{"formula": "ZrMo5", "sg": "P4/mmm", "xc": "GGA-PBEsol", "density [g cm⁻³]": 9.769, "mean NN distance [angstrom]": 2.729, "unit-cell parameter a [angstrom]": 3.165, "c [angstrom]": 9.686, "average distance from the Zr site to its 12 nearest neighbors [angstrom]": 2.957}
{"formula": "Al2B4N3P3", "sg": "C222", "case": "ε_[100] = -1.5%, uniaxial", "xc": "r2SCAN meta-GGA", "calculated band gap E_g [eV]": 0.64}